DFT results

According to AM05, ordered Si₀.₅Sn₀.₅ (R3m) (under +3.6% shear between [11̄00] and [112̄0]) has an electronic density of states near the Fermi level (within about 0.2 eV) of 0.097 states/eV per atom. According to rev-vdW-DF2, ordered GeS₀.₂₅Se₀.₇₅ (Pm) (-2.4% isotropic strain within the (001) plane) has a longest S–X distance (X = first-shell neighbor) of 2.482 angstrom and an εzz (z normal to the (001) plane) of 0.755 %. At the PET-OMAD-S (machine-learned potential) level, BaAl₂Si₂ (barium aluminum silicide) (Pnma) (-2.25% equibiaxial strain in (001), other strain components zero) shows an E_strained − E_unstrained of 9.660 meV atom⁻¹ and an average in-plane stress (σxx + σyy)/2 (tensile > 0) of -3.180 GPa. At the DFT (LDA) level, a two-dimensional (2D) nanosheet of BiSbTe₃ (remark: without LO-TO splitting) shows a highest phonon wavenumber at q = 0 (without LO–TO splitting) of 176 cm-1. At the LAK level, MoVS₄ (molybdenum vanadium sulfide) (P6̄m2) shows a net magnetization of 0.16 μB/atom. At the DFT-PBEsol level, Zr₄CN₂ (I4/mmm) (+2% strain applied along the [110] axis) shows a ⟨ε⊥⟩ of -0.623 %. According to PET-MAD-S 1.6 (machine-learned potential), Ag₂InSn intermetallic (P6̄m2) (+0.75% strain applied along the [0001] axis) has a V/N of 21.4 Å^3/atom. According to PBE0@PBE, Hf2GeO6 (P-3m1) has a calculated band gap of 3.89 eV.